DFT results

We ran HSE06 on lutetium on the scandium site (Lu_Sc) (15-fold site) in Sc5Si3 (P63/mcm, hexagonal) (1 in 30) and found that its electronic density of states near the Fermi level (within about 0.4 eV) is 0.429 states/eV per atom.